When hexagonal TiWAs (space group #189) is calculated with MACE-MPA-0 (machine-learned potential), the lowest q = 0 optical phonon frequency ν_opt (minus sign if imaginary) is 85.45 cm^-1.